Computed values

At the r²SCAN+rVV10 level, a surface Cu atom (bonded to 9 Cu, and to Al of the adsorbate; level with the adsorbate-free surface's top heavy atom; one of 2 alike) beside intact adsorbed AlMe2F on bare Cu(111) slab (coverage = 1.14/nm2) shows a shortest Cu–Cu bond length of 2.50 angstrom, a longest Cu–Cu bond of 2.55 angstrom and a copper–aluminum bond distance to the adsorbate of 2.68 angstrom.